Simulation summary

| crystal | system | method | remark | result |
|---|---|---|---|---|
| bare ruthenium(0001) | tetrakis(dimethylamido)hafnium adsorbed on a full inhibitor layer of butylphosphonic acid (bound by BuPO3H2 → PC4H10O3* + ½ H2; 5.7 per nm²), 1.57 nm² surface unit cell, gas-phase pressure of 10 Pa | transition-state theory on r2SCAN+rVV10 | not checked against measurements; the reference layer relaxed to a lower form; with estimated vibrations | log10(equilibrium coverage) of the molecularly adsorbed species at 250 °C, as a fraction of sites and with reactions neglected -8.6 |
| amorphous Si3N4 with 4.3 NH2 and 4.3 NH per 100 Å² of surface | bis(ethylcyclopentadienyl)ruthenium adsorbed on a full inhibitor layer of methanesulfonic acid (bound by MeSO3H + NH2* → CH3SO3* + NH3; 3.4 per nm²), less one molecule per cell,, 1.16 nm² surface unit cell, gas-phase pressure of 10 Pa | transition-state theory on rev-vdW-DF2//r2SCAN+rVV10 | not checked against measurements; one patch of a glass that a learned potential made; the slab has a lower form; with estimated vibrations | log10(equilibrium coverage) of the molecularly adsorbed species at 250 °C, as a fraction of sites and with reactions neglected -7.6 |
| bare copper(110) | H2 adsorbed, 1.08 nm² surface unit cell, gas-phase pressure of 10 Pa | transition-state theory on optB88-vdW//r2SCAN+rVV10 | not checked against measurements | log10(equilibrium coverage) of the molecularly adsorbed species at 250 °C, as a fraction of sites and with reactions neglected -10.1 |
| bare tungsten(110) | tricarbonyl(1,3-cyclohexadiene)ruthenium adsorbed, 1.13 nm² surface unit cell, gas-phase pressure of 10 Pa | transition-state theory on optB88-vdW//r2SCAN+rVV10 | not checked against measurements | log10(equilibrium coverage) of the molecularly adsorbed species at 250 °C, as a fraction of sites and with reactions neglected 0.0 |
| O-terminated TiN(111) with 1 ML O on the sites of the next N layer and H on 1/3 of the O atoms | HfI4 adsorbed, 0.93 nm² surface unit cell, gas-phase pressure of 10 Pa | transition-state theory on optB88-vdW//r2SCAN+rVV10 | not checked against measurements | log10(equilibrium coverage) of the molecularly adsorbed species at 250 °C, as a fraction of sites and with reactions neglected -1.0 |
| a-TiO2 with a surface OH coverage of 4.1 per nm² | Mo(CO)6 adsorbed, 1.46 nm² surface unit cell, gas-phase pressure of 10 Pa | transition-state theory on ωB97M-V//r2SCAN+rVV10 | not checked against measurements; one patch of a glass that a learned potential made | log10(equilibrium coverage) of the molecularly adsorbed species at 250 °C, as a fraction of sites and with reactions neglected -6.6 |
| m-ZrO2(-111) hydroxylated with 4.5 bridging OH nm⁻² | MoO2Br2 adsorbed, 1.33 nm² surface unit cell, gas-phase pressure of 10 Pa | transition-state theory on rev-vdW-DF2//r2SCAN+rVV10 | not checked against measurements; includes a rearrangement of the surface; the adsorbed molecule has a nearly broken bond | log10(equilibrium coverage) of the molecularly adsorbed species at 250 °C, as a fraction of sites and with reactions neglected 0.0 |
| bare molybdenum(110) | MoO2Cl2 adsorbed on a full inhibitor layer of thiophene (bound by thiophene → C4H4S*; 2.6 per nm²), less one molecule per cell,, 1.54 nm² surface unit cell, gas-phase pressure of 10 Pa | transition-state theory on rev-vdW-DF2//r2SCAN+rVV10 | not checked against measurements; with estimated vibrations | log10(equilibrium coverage) of the molecularly adsorbed species at 400 °C, as a fraction of sites and with reactions neglected 0.0 |
| amorphous SiO2 with 4.1 OH per nm² | bis(ethylcyclopentadienyl)ruthenium adsorbed on a full inhibitor layer of pivalic acid (bound by tBuCOOH + OH* → C5H9O2* + H2O; 2.8 per nm²), less one molecule per cell,, 1.45 nm² cell, gas at 10 Pa | transition-state theory on optB88-vdW//r2SCAN+rVV10 | not checked against measurements; one patch of a glass that a learned potential made; the slab has a lower form; with estimated vibrations | log10(equilibrium coverage) of the molecularly adsorbed species at 250 °C, as a fraction of sites and with reactions neglected -2.8 |
| amorphous HfO2 with 6.7 OH per nm² | dichlorobis(cyclopentadienyl)hafnium adsorbed on a full inhibitor layer of bis(dimethylamino)dimethylsilane (bound by SiMe2(NMe2)2 + H* → SiC4H12N* + C2H7N; 1.7 per nm²), less one molecule per cell,, 1.19 nm² cell, gas at 10 Pa | transition-state theory on ωB97M-V//r2SCAN+rVV10 | not checked against measurements; one patch of a glass that a learned potential made; with estimated vibrations | log10(equilibrium coverage) of the molecularly adsorbed species at 250 °C, as a fraction of sites and with reactions neglected -0.7 |
| 2×1-reconstructed Si(100) with both atoms of each dimer terminated by one Cl apiece | GeH4 adsorbed, 1.18 nm² surface unit cell, gas-phase pressure of 10 Pa | transition-state theory on optB88-vdW//r2SCAN+rVV10 | not checked against measurements | log10(equilibrium coverage) of the molecularly adsorbed species at 250 °C, as a fraction of sites and with reactions neglected -8.0 |
| amorphous WO3 with 4.1 OH per nm² (a model of tungsten's native oxide) | tetrakis(dimethylamido)hafnium adsorbed, 1.46 nm² cell, gas at 10 Pa | transition-state theory on rev-vdW-DF2//r2SCAN+rVV10 | not checked against measurements; one patch of a glass that a learned potential made | log10(equilibrium coverage) of the molecularly adsorbed species at 250 °C, as a fraction of sites and with reactions neglected -3.4 |
| a-Al2O3 with a surface OH coverage of 7.2 per nm² | RuO4 adsorbed, 1.11 nm² surface unit cell, gas-phase pressure of 10 Pa | transition-state theory on r2SCAN+rVV10 | not checked against measurements; includes a surface proton's move; one patch of a glass that a learned potential made; the slab has a lower form | log10(equilibrium coverage) of the molecularly adsorbed species at 250 °C, as a fraction of sites and with reactions neglected -3.7 |
| a-Ta2O5 with a surface OH coverage of 4.7 per nm² | MoO2Cl2 adsorbed on a full inhibitor layer of trimethoxy(propyl)silane (bound by Si(nPr)(OMe)3 + H* → SiC5H13O2* + CH4O; 1.6 per nm²), 1.27 nm² surface unit cell, gas-phase pressure of 10 Pa | transition-state theory on rev-vdW-DF2//r2SCAN+rVV10 | not checked against measurements; one patch of a glass that a learned potential made; the slab has a lower form; with estimated vibrations | log10(equilibrium coverage) of the molecularly adsorbed species at 400 °C, as a fraction of sites and with reactions neglected -8.0 |
| a-InGaZnO4 with a surface OH coverage of 6.9 per nm² | HfCl4 adsorbed on a full inhibitor layer of butanethiol (bound by BuSH + OH* → C4H9S* + H2O; 5.2 per nm²), less one molecule per cell,, 1.16 nm² surface unit cell, gas-phase pressure of 10 Pa | transition-state theory on HSE06-D3(BJ)//r2SCAN+rVV10 | not checked against measurements; one patch of a glass that a learned potential made; the slab has a lower form; with estimated vibrations | log10(equilibrium coverage) of the molecularly adsorbed species at 250 °C, as a fraction of sites and with reactions neglected -4.8 |
| wurtzite CoO(0001) with 5.7 bridging OH per nm² (a model of cobalt's native oxide) | tricarbonyl(trimethylenemethane)ruthenium adsorbed on a full inhibitor layer of acetic acid (bound by AcOH + OH* → C2H3O2* + H2O; 5.7 per nm²), less one molecule per cell,, 1.40 nm² cell, gas at 10 Pa | transition-state theory on r2SCAN+rVV10 | not checked against measurements; with estimated vibrations | log10(equilibrium coverage) of the molecularly adsorbed species at 250 °C, as a fraction of sites and with reactions neglected -7.5 |
| a-Si2N2O (NH2: 1.7 nm⁻², OH: 3.4 nm⁻², NH: 3.4 nm⁻²) | tricarbonyl(trimethylenemethane)ruthenium adsorbed on a full inhibitor layer of (dimethylamino)trimethylsilane (bound by SiMe3(NMe2) + H* → SiC3H9* + C2H7N; 2.5 per nm²), less one molecule per cell,, 1.18 nm² surface unit cell, gas-phase pressure of 10 Pa | transition-state theory on HSE06-D3(BJ)//r2SCAN+rVV10 | not checked against measurements; one patch of a glass that a learned potential made; the slab has a lower form; with estimated vibrations | log10(equilibrium coverage) of the molecularly adsorbed species at 250 °C, as a fraction of sites and with reactions neglected -8.3 |